DFT results

An I atom (bonded to Hf, and to Ge of the surface; I-Hf 2.86 Å, I-surface Ge 2.92 Å; one of 2 alike) of intact adsorbed HfI4 on clean Ge(100)-p(2×2) with buckled dimers (adsorbate coverage of 0.78 per nm²) was studied in PBEsol ΔSCF on r2SCAN+rVV10 geometries (remark: not checked against measurements), where its I 3d5/2 XPS chemical shift referenced to the I atom bonded to Hf in the free HfI4 molecule equals -1.62 eV.
The vacancy–vacancy complex (v_O–v_Si) in quartz (SiO2) in P3221 (energetically preferred configuration in each charge state) was studied in HSE06 (remark: depends on the cell's size; the supercell may bias an open shell's anisotropy; not checked against measurements), where its thermodynamic transition level ε(-1/-2) relative to the valence band maximum at a hydrostatic volumetric strain of -1.5% equals 4.198 eV, its CTL (-1/-2) from the valence band edge at -1% strain, [100] uniaxial loading, most favourable orientation equals 4.076 eV and its CTL (-1/-2) from the valence band edge at +1% strain, [100] uniaxial loading, most favourable orientation equals 4.492 eV.